With r2SCAN, we obtain for LiGaGeO4 [R-3, #148] a vibrational free energy at 50 K of 77 meV/atom, a vibrational free energy at 100 K of 76 meV/atom, a vibrational free energy at 200 K of 68 meV/atom, a vibrational free energy at 298 K of 53 meV/atom, a vibrational free energy at 600 K of -25 meV/atom and a vibrational free energy at 1000 K of -183 meV/atom.